DFT results

Task: estimate the HSE result for an O atom (bonded to 2 Si at 1.63 to 1.64 Å with an angle of 142°; 5.1 Å into the amorphous SiO2 from the interface) in a stack of monoclinic HfO2(001) slab supported on non-crystalline SiO2 (remark: one small model of the interface).
Answer: intrinsic-atomic-orbital (IAO) charge of O (ground state) -0.91 e

Q: What does HSE give for an O atom (bonded to 2 Si at 1.62 to 1.64 Å with an angle of 177°; 2.6 Å from the defect's centre; 0.2 Å into the Si from the Si/SiO2 interface at the channel's lower face) at an O vacancy (charge 0; 0.9 Å into the amorphous SiO2 from the Si/SiO2 interface at the channel's lower face) in a stack of Si(001)/SiO2/HfO2 stack (remark: one small model of the interface)?
A: The intrinsic-atomic-orbital (IAO) charge of O (ground state) is -0.92 e.

Task: estimate the HSE result for an O atom (bonded to 1 Si at 1.59 Å and 1 Y at 2.17 Å with an angle of 139°; 0.5 Å into the amorphous SiO2 from the interface) in a stack of amorphous Y2O3/amorphous SiO2 heterostructure (remark: one small model of the interface).
Answer: intrinsic-atomic-orbital (IAO) charge of O (ground state) -0.91 e

Q: What does HSE give for an O atom (bonded to 1 Ga at 1.84 Å and 2 In at 2.04 to 2.15 Å; 0.6 Å into the amorphous InGaZnO4 from the interface) in a stack of amorphous SiO2 on amorphous InGaZnO4 (model 2) (remark: one small model of the interface)?
A: The intrinsic-atomic-orbital (IAO) charge of O (ground state) is -0.84 e.

Task: estimate the HSE result for an O atom (bonded to 2 Si at 1.58 to 1.84 Å with an angle of 115°; 1.8 Å from the defect's centre; 3.0 Å into the amorphous SiO2 from the interface at the Si face (0001) of 4H-SiC) at a Si dangling bond (backed by three O) (charge -1; 4.7 Å into the amorphous SiO2 from the interface at the Si face (0001) of 4H-SiC) in a stack of SiO2 on polar 4H-SiC surfaces (remark: one small model of the interface).
Answer: intrinsic-atomic-orbital (IAO) charge of O (ground state) -0.92 e

Q: What does HSE give for an O atom (bonded to 2 Si at 1.60 Å with an angle of 149°; 5.2 Å into the amorphous SiO2 from the interface) in a stack of SiO2 on Si(001) under 1.5% biaxial tension (remark: one small model of the interface)?
A: The intrinsic-atomic-orbital (IAO) charge of O (ground state) is -0.93 e.

Task: estimate the HSE result for an O atom (bonded to 2 Ge at 1.73 to 1.74 Å with an angle of 128°; 4.8 Å into the amorphous GeO2 from the interface) in a stack of GeO2 on (001) germanium (remark: one small model of the interface).
Answer: intrinsic-atomic-orbital (IAO) charge of O (ground state) -0.83 e

Task: estimate the HSE result for an O atom (bonded to 3 Al at 1.78 to 1.95 Å and 1 Zn at 2.01 Å; 1.1 Å into the amorphous Al2O3 from the interface) in a stack of amorphous Al2O3/amorphous InGa3Zn2O8 heterostructure (remark: one small model of the interface).
Answer: intrinsic-atomic-orbital (IAO) charge of O (ground state) -0.97 e

Task: estimate the HSE result for an O atom (bonded to 1 Si at 1.60 Å and 1 Hf at 1.99 Å with an angle of 131°; 1.7 Å into the amorphous SiO2 from the SiO2/Hf0.5Zr0.5O2 interface nearest the channel's lower face) in a stack of Hf0.5Zr0.5O2/SiO2 on Si(001) (remark: one small model of the interface).
Answer: intrinsic-atomic-orbital (IAO) charge of O (ground state) -0.85 e

Task: estimate the HSE result for an O atom (bonded to 3 Hf at 1.97 to 2.17 Å; 2.1 Å from the defect's centre; 2.2 Å into the amorphous HfO2 from the interface) at an O vacancy (charge 0; 4.1 Å into the amorphous HfO2 from the interface) in a stack of amorphous HfO2/amorphous Al2O3 heterostructure (remark: one small model of the interface).
Answer: intrinsic-atomic-orbital (IAO) charge of O (ground state) -0.70 e

Task: estimate the HSE result for an O atom (bonded to 1 H at 0.97 Å and 2 In at 2.11 to 2.14 Å; bonded to the added H; 5.0 Å into the amorphous InGaZnO4 from the interface) at interstitial H (charge +1; 5.8 Å into the amorphous InGaZnO4 from the interface) in a stack of amorphous HfO2/amorphous InGaZnO4 heterostructure (remark: one small model of the interface; includes a wider rearrangement of the stack).
Answer: intrinsic-atomic-orbital (IAO) charge of O (ground state) -0.77 e

Task: estimate the HSE result for an O atom (bonded to 3 La at 2.29 to 2.63 Å; 2.4 Å into the amorphous La2O3 from the interface) in a stack of amorphous La2O3/amorphous SiO2 heterostructure (remark: one small model of the interface).
Answer: intrinsic-atomic-orbital (IAO) charge of O (ground state) -0.80 e

Q: What does HSE give for an O atom (bonded to 4 Hf at 2.17 to 2.25 Å; 4.8 Å into the amorphous HfO2 from the interface) in a stack of HfO2/GaAs(110) interface (remark: one small model of the interface)?
A: The intrinsic-atomic-orbital (IAO) charge of O (ground state) is -0.80 e.

Task: estimate the HSE result for an O atom (bonded to 2 Si at 1.61 to 1.63 Å with an angle of 147°; 2.6 Å into the amorphous SiO2 from the Si0.75Ge0.25/SiO2 interface at the channel's lower face) in a stack of HfO2/SiO2/Si0.75Ge0.25(001) (channel strained to Si) (remark: one small model of the interface; the alloy is an ordered stand-in).
Answer: intrinsic-atomic-orbital (IAO) charge of O (ground state) -0.92 e

Q: What does HSE06 on HSE06+D3(BJ) geometries give for an O atom (bonded to 2 Hf at 1.97 to 1.98 Å with an angle of 133°; 2.2 Å into the amorphous HfO2 from the interface) in a stack of a-HfO2/1L-MoS2 heterostructure (remark: one small model of the interface)?
A: The intrinsic-atomic-orbital (IAO) charge of O (ground state) is -0.75 e.

Task: estimate the HSE06 on HSE06+D3(BJ) geometries result for an O atom (bonded to 1 H at 0.95 Å and 1 Al at 1.72 Å with an angle of 125°; 0.9 Å into the amorphous Al2O3 from the interface) in a stack of a-Al2O3/1L-MoS2 heterostructure (remark: one small model of the interface).
Answer: intrinsic-atomic-orbital (IAO) charge of O (ground state) -0.86 e

Task: estimate the HSE result for an O atom (bonded to 2 Si at 1.61 to 1.63 Å with an angle of 131°; 1.1 Å into the amorphous SiO2 from the interface) in a stack of SiO2 on (001) germanium (remark: one small model of the interface).
Answer: intrinsic-atomic-orbital (IAO) charge of O (ground state) -0.95 e

Q: What does HSE give for an O atom (bonded to 1 Zn at 2.14 Å, 2 Hf at 2.17 to 2.33 Å and 1 In at 2.25 Å; 0.7 Å into the amorphous InGa3Zn2O8 from the interface) in a stack of amorphous HfO2/amorphous InGa3Zn2O8 heterostructure (remark: one small model of the interface)?
A: The intrinsic-atomic-orbital (IAO) charge of O (ground state) is -0.99 e.

Task: estimate the HSE result for an O atom (bonded to 1 Si at 1.61 Å and 1 Al at 1.74 Å with an angle of 168°; 3.3 Å from the defect's centre; 1.2 Å into the amorphous Al2O3 from the interface) at a Si dangling bond (backed by three Si) (charge 0; spin moment 1 μB; 0.6 Å into the Si from the interface) in a stack of Al2O3 on (001) silicon (remark: one small model of the interface).
Answer: intrinsic-atomic-orbital (IAO) charge of O (ground state) -0.91 e

Q: What does HSE give for an O atom (bonded to 2 Al at 1.69 to 1.74 Å with an angle of 143°; 1.6 Å into the amorphous Al2O3 from the interface) in a stack of Al2O3/In-terminated InAs(001) (remark: one small model of the interface)?
A: The intrinsic-atomic-orbital (IAO) charge of O (ground state) is -0.94 e.

Task: estimate the HSE result for an O atom (bonded to 1 H at 0.99 Å, 2 Zn at 2.03 to 2.06 Å and 1 In at 2.23 Å; bonded to the added H; 3.0 Å into the amorphous InGaZnO4 from the interface) at interstitial H (charge +1; 2.2 Å into the amorphous InGaZnO4 from the interface) in a stack of amorphous Al2O3/amorphous InGaZnO4 heterostructure (remark: one small model of the interface; includes a wider rearrangement of the stack).
Answer: intrinsic-atomic-orbital (IAO) charge of O (ground state) -0.96 e

Task: estimate the HSE result for an O atom (bonded to 2 Si at 1.60 to 1.64 Å with an angle of 150°; 3.0 Å from the defect's centre; 4.2 Å into the amorphous SiO2 from the interface) at interstitial H (charge -1; 4.5 Å into the amorphous SiO2 from the interface) in a stack of SiO2 on strained Si0.5Ge0.5(001) lattice-matched in plane to Si (remark: one small model of the interface; the alloy is an ordered stand-in).
Answer: intrinsic-atomic-orbital (IAO) charge of O (ground state) -0.93 e

Q: What does HSE give for an O atom (bonded to 4 Ga at 1.88 to 2.08 Å; 6.0 Å into the β-Ga2O3 from the interface) in a stack of β-Ga2O3(-201) capped with amorphous Al2O3 (remark: one small model of the interface; the glass has partly ordered)?
A: The intrinsic-atomic-orbital (IAO) charge of O (ground state) is -0.74 e.

Q: What does HSE give for an O atom (bonded to 1 Ga at 1.87 Å and 3 Zn at 1.94 to 2.12 Å; 2.2 Å into the amorphous InGaZn4O7 from the interface) in a stack of amorphous Al2O3 on amorphous InGaZn4O7 (remark: one small model of the interface)?
A: The intrinsic-atomic-orbital (IAO) charge of O (ground state) is -1.17 e.

Q: What does HSE give for an O atom (bonded to 1 H at 0.97 Å and 2 Si at 1.73 to 1.89 Å; bonded to the added H; 0.9 Å into the amorphous SiO2 from the interface) at interstitial H (charge +1; 1.4 Å into the amorphous SiO2 from the interface) in a stack of SiO2 on strained Si0.75Ge0.25(001) lattice-matched in plane to Si (remark: one small model of the interface; the alloy is an ordered stand-in)?
A: The intrinsic-atomic-orbital (IAO) charge of O (ground state) is -0.73 e.

Q: What does HSE give for an O atom (bonded to 2 Hf at 1.95 to 1.96 Å with an angle of 132°; 1.3 Å into the amorphous HfO2 from the interface) in a stack of HfO2/In-terminated InAs(001) (remark: one small model of the interface)?
A: The intrinsic-atomic-orbital (IAO) charge of O (ground state) is -0.74 e.

Q: What does HSE give for an O atom (bonded to 2 Si at 1.63 Å with an angle of 130°; 5.9 Å into the amorphous SiO2 from the interface) in a stack of amorphous Hf0.5Zr0.5O2/amorphous SiO2 heterostructure (remark: one small model of the interface)?
A: The intrinsic-atomic-orbital (IAO) charge of O (ground state) is -0.91 e.

Q: What does HSE give for an O atom (bonded to 2 Al at 1.71 to 1.72 Å with an angle of 137°; 5.1 Å from the defect's centre; 1.5 Å into the amorphous Al2O3 from the interface at the N face (000-1) of Al0.25Ga0.75N) at an O vacancy (charge 0; 1.1 Å into the amorphous Al2O3 from the interface at the N face (000-1) of Al0.25Ga0.75N) in a stack of Al2O3/Al0.25Ga0.75N(0001) interface (remark: one small model of the interface; the glass has partly ordered; atoms move off their sites)?
A: The intrinsic-atomic-orbital (IAO) charge of O (ground state) is -0.95 e.

Task: estimate the HSE06 on HSE06+D3(BJ) geometries result for an O atom (bonded to 4 Hf at 2.06 to 2.30 Å; 5.9 Å into the amorphous HfO2 from the interface) in a stack of a-HfO2/1L-WS2 heterostructure (remark: one small model of the interface).
Answer: intrinsic-atomic-orbital (IAO) charge of O (ground state) -0.76 e

Task: estimate the HSE result for an O atom (bonded to 2 Al at 1.68 to 1.71 Å with an angle of 126°; 2.4 Å into the amorphous Al2O3 from the interface) in a stack of amorphous Al2O3/amorphous Si3N4 heterostructure (remark: one small model of the interface).
Answer: intrinsic-atomic-orbital (IAO) charge of O (ground state) -0.93 e

Task: estimate the HSE06 on HSE06+D3(BJ) geometries result for an O atom (bonded to 2 H at 0.96 to 1.01 Å and 1 Al at 1.91 Å; 0.9 Å into the amorphous Al2O3 from the interface) in a stack of a-Al2O3/1L-WSe2 heterostructure (remark: one small model of the interface).
Answer: intrinsic-atomic-orbital (IAO) charge of O (ground state) -0.67 e

Task: estimate the HSE result for an O atom (bonded to 2 Si at 1.60 to 1.61 Å with an angle of 152°; 5.2 Å into the amorphous SiO2 from the interface at the N face (000-1) of GaN) in a stack of SiO2/GaN (polar faces) (remark: one small model of the interface).
Answer: intrinsic-atomic-orbital (IAO) charge of O (ground state) -0.92 e